When gaseous FNO (name: nitrosyl fluoride) is calculated with ωB97M-V//ωB97X-D3(BJ), the contribution of N 2p atomic orbitals to the molecular orbital holding the excess electron in the highly stretched anion is 59 %, the contribution of O 2p atomic orbitals to the molecular orbital holding the excess electron in the highly stretched anion is 37 % and the root-mean-square radius of the extra electron's orbital in the much stretched anion is 1.1 Å.